First-principles data

Calculations on an O atom (bonded to 1 In, 1 Ga and 1 Zn; 2.86 Å from the defect) at an O vacancy (charge 0; the missing O was bonded to 2 In, 1 Ga and 1 Zn; nearest metals Ga at 1.6 Å, In at 1.9 Å, Zn at 2.0 Å, In at 2.3 Å and In at 3.6 Å) in melt-quenched amorphous InGaZnO$_4$ (quench rate 270 K/ps) with DFT-r2SCAN (remark: such values missed their lab check; a learned potential made the glass) yield a ¹⁷O C_Q of 2.73 MHz and an asymmetry parameter of the nuclear quadrupole interaction of 0.89.